First-principles data

At the TASK level, neutral V_Th in ThNAt (#129) (24-atom simulation cell) shows a net spin moment of the cell of 3.993 μB and a largest spin moment on one atom of 0.450 μB.